Simulation summary

| Compound | Space group | Case | measured | Functional | Remark | Result |
|---|---|---|---|---|---|---|
| NbNi | R-3m | no spin | - | DFT (r2SCAN) | - | average volume per atom 14.0 A^3/atom |
| In2B | P-1 | - | - | DFT (PBEsol) | - | average volume per atom 21.1 A^3/atom |
| Mo2N | I41/amd | - | Mo2N (phase not stated): band gap = 0 eV (a metal, no gap) | r2SCAN+DMFT at 600 K with a fixed double counting, paramagnetic | - | charge gap of the paramagnetic DMFT solution 0.0 eV; effective mass enhancement from dynamical mean-field theory 1.12; Sommerfeld constant per formula unit calculated within DMFT 5.2 mJ/(mol K²); maximum instantaneous local moment along a single axis (DMFT) 1.72 μ_B; largest long-time local moment (z component, paramagnetic DMFT) 0.11 μ_B |
| trigonal Au₂Ir₂Te₅ | P3̄m1, #164 | spin-paired calculation | - | r2SCAN+rVV10 | - | average volume per atom 23.3 A^3/atom |
| cubic MgSiF₆ | Pn3̄, #201 | - | - | DFT (r2SCAN) | - | formation enthalpy -3.61 eV per atom |
| monoclinic Y₄MnFe₃O₁₂ | P2₁/c, #14 | - | - | DFT (r2SCAN) | - | elastic shear modulus 85 GPa; modulus of elasticity in tension 223 GPa |
| tetragonal NiVF₄ | I4/mmm, #139 | - | - | r2SCAN+U | - | average volume per atom 11.9 A^3/atom |
| FeRuO4 | P21/c | - | - | DFT (r2SCAN) | - | theoretical density 5.91 g/cm3; E_compound − E_competing phases -3 meV/atom; atomisation energy per atom 5.05 eV per atom |
| hexagonal FeRu | P6₃/mmc, #194 | - | - | DFT (r2SCAN) | - | theoretical density 10.09 g/cm3; E_compound − E_competing phases 205 meV/atom; atomisation energy per atom 5.28 eV per atom; density of states at the Fermi level 1.00 per eV per atom |
| Sn2V3S6 | R-3 | (11-20) surface | - | DFT (r2SCAN) | perhaps lowered by a distortion | specific surface energy 0.42 J/m2 |
| orthorhombic Cs₂FeO₄ | Pnma, #62 | - | - | r2SCAN+U | the magnetic order is undecided | largest local moment 1.43 μ_B; volume magnetization μ0M 0.16 T; energy of the lowest non-ferromagnetic order relative to the ferromagnetic state 0.0 meV per magnetic atom |
| tetragonal MgVSiO₄(111) surface | P4₁22, #91 | - | - | DFT (r2SCAN) | - | specific surface energy 1.93 J/m2 |
| triclinic CaBi₂SiO₆ | P1̄, #2 | - | - | DFT (r2SCAN) | - | average volume per atom 15.1 A^3/atom |
| triclinic Mg₂TaO₄ | P1, #1 | - | - | DFT (r2SCAN) | - | magnetic moment per atom 0.00 μ_B/atom |
| CaTi2O4 | Pmmn | - | - | r2SCAN+U | - | bulk modulus B 125 GPa |
| monoclinic Ac₂SiO₅ | P2₁/c, #14 | - | - | DFT (r2SCAN) | - | elastic shear modulus 43 GPa; modulus of elasticity in tension 111 GPa |
| TcFe2B | Cmcm | - | - | DFT (r2SCAN) | - | elastic shear modulus 138 GPa; modulus of elasticity in tension 347 GPa |
| trigonal Fe₂Co₃In | P3̄m1, #164 | - | - | DFT (r2SCAN) | - | bulk modulus B 175 GPa |
| orthorhombic Cr₃S₄ | Cmcm, #63 | - | Cr3S4 (brezinaite, C2/m): density = 4.12 g/cm³ (calculated from X-ray cell) | DFT (r2SCAN) | - | theoretical density 4.03 g/cm3; E_compound − E_competing phases 107 meV/atom; atomisation energy per atom 4.10 eV per atom; density of states at the Fermi level 0.03 per eV per atom |
| monoclinic Zn₂MoSiN₄ | Cm, #8 | - | - | DFT (r2SCAN) | - | average volume per atom 10.4 A^3/atom |
| ZnBe2S3 | P42/mnm | - | - | r2SCAN+rVV10 | - | theoretical density 3.00 g/cm3; E_compound − E_competing phases 70 meV/atom; atomisation energy per atom 4.19 eV per atom |
| rhombohedral NaAlGe₃O₈(011̄2) surface | R3̄m, #166 | - | - | DFT (r2SCAN) | - | specific surface energy 0.95 J/m2 |
| triclinic RbCuCoF₆ | P1, #1 | - | - | r2SCAN+U | not an altermagnet | maximum spin polarization of the current over all directions 0.00 %; max. AM spin splitting 0.00 eV; average altermagnetic spin splitting 0.000 eV |
| orthorhombic Na₂ZnSn(310) surface | Cmcm, #63 | - | - | DFT (r2SCAN) | - | specific surface energy 0.45 J/m2 |